Calculated properties

With ωB97M-V/SMD//B3LYP-D4 with no outer waters, we obtain for aqueous [Cr(NH3)(H2O)5]²⁺ (octahedral, quintet) a Wiberg bond order between chromium and the ammonia nitrogen of 0.32, a min. Cr–O(aqua) Wiberg bond order (WBO) of 0.11 and a Cr–H₂O Wiberg bond order (highest value) of 0.24.